First-principles data

At the r2SCAN level, a (001) slab of hydrophilite (CaCl2) (4.1 Å film) shows a surface energy per unit area of 0.3 J m⁻².
At the MEAM (force field) level, fcc Pt (001) (6.0 Å film) shows a surface energy per unit area of 2.3 J m⁻². Experiment gives Pt (Fm-3m) a mean surface energy of 2.28 J/m² (polycrystal).
According to MACE-MPA-0 (machine-learned potential), orthorhombic V-W compound VW2 (001) (Fmmm) (19.5 Å film) has a surface energy per unit area of 3.4 J m⁻².
According to PBE, wurtzite AlN (11-20) (P6_3mc) (9.4 Å film) has a surface energy per unit area of 2.2 J m⁻².